{"compound": "Si(100)-(2×1), with one H on each dimer atom", "system": "reaction Si-H* + Hf(MeCp)2Me(OMe) → Si-Me* + HfH(MeCp)2(OMe) (Hf(MeCp)2Me(OMe) = methoxo(methyl)bis(methylcyclopentadienyl)hafnium), 1.18 nm² cell", "method": "ωB97M-V//r²SCAN+rVV10", "remark": "r2SCAN+rVV10 missed its lab check on barriers", "activation barrier relative to the adsorbed state [eV]": 1.46, "transition-state energy relative to the separated reactants [eV]": 0.61}
{"compound": "amorphous SiO2 with 4.1 Si-CH3 groups/nm²", "system": "reaction Mo(CO)6 → Mo(CO)5* + CO, 1.45 nm² cell", "method": "rev-vdW-DF2//r²SCAN+rVV10", "remark": "r2SCAN+rVV10 missed its lab check on barriers; may include the release of crowding strain; one patch of a glass that a learned potential made; the slab may have a lower form", "activation barrier relative to the adsorbed state [eV]": 1.36, "transition-state energy relative to the separated reactants [eV]": 0.90}
{"compound": "Si0.5Ge0.5(100)-(2×1), with one H on each dimer atom", "system": "etch step (*Ge)(*GeH)(*Si)SiH + Cl2(g) → (*Ge)(*Si)SiHCl + *GeHCl (Cl2 breaking the Si-Ge dimer bond), at a site where one Si atom starts bonded to H at 1.49, Si at 2.36, Ge at 2.40, Ge at 2.45 Å, 1.22 nm² cell", "method": "r²SCAN+rVV10", "remark": "this method missed its lab check on barriers; a lower path may exist; one random arrangement of the alloy", "Ea from the adsorbed state [eV]": 0.29, "transition-state energy relative to the separated reactants [eV]": 0.03, "reverse reaction barrier [eV]": 3.31, "overall barrier (largest rise from any state to a later one) [eV]": 0.29}
{"compound": "H-covered Ge(110)", "system": "reaction SiH4(g) + H* → SiH3* + H2(g) (exchange with a surface group; the molecule's Si atom gives one of its own H atoms to the leaving group, and takes the surface's) at a surface Ge atom, 1.36 nm² cell", "method": "ωB97M-V//r²SCAN+rVV10", "remark": "not checked against measurements; a lower path may exist", "Ea from the adsorbed state [eV]": 2.48, "transition-state energy relative to the separated reactants [eV]": 2.32, "reverse reaction barrier relative to the adsorbed product state [eV]": 2.55, "overall energy barrier including desorption (largest rise from any state to a later one) [eV]": 2.48}